DFT results

- Ag3Zn3In (P63/m): HSE density of states within about 0.4 eV of the Fermi level 0.213 states/eV per atom
- BeSe8 (P1), far pair: PET-OMat-S+D3(BJ) (machine-learned potential) interaction energy of the pair (negative for attraction) -0.558 eV